reaction Ir(MeCp)(cod)* → Ir(cyclo[C(CH2)CHCHCHCH])(cod)* + H* on Ir(111) precovered with 3.7 NH per nm², 1.61 nm² cell, cod: 1,5-cyclooctadiene by r²SCAN+rVV10//rev-vdW-DF2 (remark: the same calculation in rev-vdW-DF2 missed its lab check on clean surfaces' barriers; the layer has a lower arrangement that the search missed; the search may have missed a lower arrangement of the layer; it binds differently on the clean surface) -> transition-state energy relative to that on the clean surface, both referenced to the gas phase 0.86 eV
amorphous mixed oxide of indium, gallium and zinc in the atomic proportions 5:1:3, O atom (bonded to 2 In and 2 Zn; 3.81 Å from the defect) at an O vacancy holding one H (charge +1; as H on metal; the missing O was bonded to 2 In and 2 Zn; nearest metals In at 1.9 Å, Zn at 2.0 Å, Zn at 2.4 Å, In at 2.6 Å and Ga at 3.5 Å) by LAK on r²SCAN geometries (remark: such values missed their lab check; a learned potential made the glass) -> ¹⁷O C_Q -1.37 MHz
wurtzite GaN, interstitial ruthenium (Ru_i), charge +1, spin 1/2, about Cs symmetry, nucleus: Ru with 6 N at 2.21 to 2.50 Å and 6 Ga at 2.28 to 2.69 Å, part of the defect and with the most spin by DFT-HSE06 (remark: this charge is never the stable one) -> atomic spin population (Voronoi partitioning) 0.736 electrons, atomic s spin population ρ_s (PAW sphere) 0.005 electrons, l = 1 component of the spin population in the atom's PAW sphere 0.001 electrons, d-projected spin magnetization within the atom's PAW sphere 0.706 electrons
reaction Al(EtCp)(CH3)2* → Al(EtCp)(CH3)* + CH3* on Al-terminated Ni2Al3(10-11) by rev-vdW-DF2 (remark: this method puts whole depositions too far uphill; an adsorbate's ring lies on the surface, and has nearly left its metal) -> reaction energy E_rxn, non-interacting separate adsorbates -0.18 eV
adsorbate-free Rh(111), band of the symmetric C-H stretch of CH2 bonded to C and Rh (mixed with the antisymmetric C-H stretch of CH3 bonded to C; symmetric C-H stretch of CH3 bonded to C; one mode per cell) at the reacting site after the step ZnEt2 → ZnEt* + Et*, slab model with a cell area of 1.0 nm² by rev-vdW-DF2 (remark: such values missed their lab check in r2SCAN+rVV10; the product may have lower forms) -> ω_harm 2906 cm-1
(Sr, W) co-doped monoclinic Hf0.5Zr0.5O2 (P21/c) with 6.25% Sr and 6.25% W on the cation sites, 0 GPa, Hf14Zr14Sr2W2O64 quasirandom supercell, single configuration by r²SCAN+rVV10 -> mean static dielectric constant at fixed strain 20.4, smallest principal static relative permittivity, strain-clamped 16.5, intermediate principal value of the clamped static dielectric tensor 21.7, largest principal static dielectric constant at fixed strain 23.1
wurtzite ZnO, silicon–silver defect pair (Si_Zn–Ag_Zn), charge +2, spin 1/2, about C1 symmetry, nucleus: Ag with 3 O at 2.06 to 2.13 Å, part of the defect and with the most spin by DD-PBE0 on HSE06 geometries -> atomic spin population (Voronoi partitioning) 0.413 electrons
amorphous In-Zn-O with In:Zn = 1:5, Zn atom (bonded to 4 O; 2.72 Å from the defect) at interstitial H (charge +1; as a hydroxyl; nearest metals Zn at 2.3 Å, Zn at 2.3 Å, Zn at 2.6 Å, Zn at 2.6 Å and Zn at 2.7 Å) by HSE06 on r²SCAN geometries (remark: such values missed their lab check; a learned potential made the glass) -> ⁶⁷Zn NQCC (C_Q) 19.4 MHz
substitutional C on an O site with added H near the amorphous Al2O3/amorphous InGaZn4O7 interface, in the amorphous Al2O3, 0.3 Å away from interface 1 by DFT-r2SCAN (remark: one site in one model; one charge is only metastable; the passivant doesn't stay bonded at the defect; includes a wider rearrangement of the stack; the same calculation in HSE06 missed its lab check) -> defect level (+5/+4) above E_V of a-InGaZn4O7 1.42 eV
a single In adatom on Ru(10-10) by RPBE (remark: the same calculation in r2SCAN+rVV10 missed its lab check on metal adatoms; the program warned about an electronic state; the slab's magnetism may be an artefact) -> atomic adsorption energy with respect to the isolated atom (negative means binding) -3.121 eV
zinc-blende ZnSe [F-43m], P on Se's site, net spin 1 μB at charge 0 and 0 μB at charge -1 by DD-r²SCAN -> total mass-weighted distortion ΔQ (0/-1) 2.59 amu^½ Å, largest atomic displacement between the 0 and -1 charge states 0.17 Å
amorphous mixed oxide of indium, gallium and zinc in the atomic proportions 1:1:2, Zn atom (with a share of the trapped electrons; neighbours O at 1.97, 2.03 and 2.08 Å; nearest metal Zn at 2.42 Å; 1.64 Å from the defect) at an O vacancy with one H 2.4 Å away (charge -1; as H on metal; the missing O was bonded to 1 In, 1 Ga and 2 Zn; the metals nearest to the vacant site are Zn at 1.5 Å, Zn at 1.6 Å, In at 2.0 Å, Ga at 3.0 Å and Ga at 3.6 Å) by HSE06 on r²SCAN geometries (remark: such values missed their lab check; a learned potential made the glass; it may ionize in a larger cell; metals trap two of the electrons, and in HSE06 such forms are almost never as stable as charge +1; includes a lasting rearrangement of the glass) -> ⁶⁷Zn NQCC (C_Q) -12.3 MHz, η_Q 0.76
hydroxylated α-cristobalite SiO2(101) (single silanols, 4.9 OH/nm²), O atom (in C9H17N2O3Zr; bonded to 2 O) of the adsorbed product of the step O-Zr(C5H5)(NMe2)2* + O3 → O-Zr(C5H5)(NMe2)(NMeCH2-OOOH)* (earlier: ZrCp(NMe2)3 binds at O-H and loses NMe2 as HNMe2), adsorbed at a surface density of 0.61 × 10¹⁴ per cm² by r²SCAN ΔSCF on r²SCAN+rVV10 geometries (remark: its lab check passed, but had no case like this; the product may have lower forms; less sure, as electrons probably drifted into a level that the hole pulls down) -> O 1s XPS shift due to final-state effects, measured from the substrate's own peak -0.47 eV
MoS2 monolayer with 8.6 added Cl atoms/nm², recoil ejection of MoCl5 from the surface, MoCl5 launched as a whole along the outward normal, its Mo having 1 bond to surface S and lying 1.66 Å below the outermost atom, 1.40 nm² surface cell, T = 0 K by PBEsol on r²SCAN geometries (remark: not checked against measurements) -> rigid separation energy of neutral MoCl5 from the surface (no atoms relaxed) 1.87 eV
amorphous In-Ga-O with In:Ga = 2:1, Ga atom (bonded to 4 O; 4.00 Å from the defect) at interstitial H (charge -1; as H on metal; nearest metals In at 1.7 Å, In at 2.7 Å, In at 2.9 Å, In at 3.3 Å and In at 3.4 Å) by HSE06 on r²SCAN geometries (remark: such values missed their lab check; a learned potential made the glass; usually not the lowest form at this charge; includes a lasting rearrangement of the glass) -> ⁷¹Ga QCC (C_Q) 26.8 MHz
amorphous mixed oxide of indium, gallium and zinc in the atomic proportions 1:4:1, O atom (bonded to 1 In and 3 Ga; 3.50 Å from the defect) at interstitial H (charge -1; as a hydroxyl; nearest metals Ga at 2.5 Å, Ga at 2.5 Å, Ga at 2.7 Å, Ga at 2.9 Å and Zn at 2.9 Å) by HSE06 on r²SCAN geometries (remark: such values missed their lab check; a learned potential made the glass; metals trap two of the electrons, and in HSE06 such forms are almost never as stable as charge +1; includes a lasting rearrangement of the glass) -> ¹⁷O C_Q 3.55 MHz